Formula	Method	Remark	Decadic logarithm of the forward rate coefficient in s⁻¹ at 200 °C	Decadic logarithm of the forward rate coefficient in s⁻¹ at 300 °C	Decadic logarithm of the forward rate coefficient in s⁻¹ at 400 °C	log10 of the site-normalized backward rate constant in s⁻¹ at unit coverages, 300 °C
the reaction Ru(C2H4)Cl3* → RuCl3* + C2H4* on Ru(0001)	harmonic transition-state theory on rev-vdW-DF2	this method missed its lab check on barriers; further bonds break past the saddle	7.5	8.5	9.2	9.9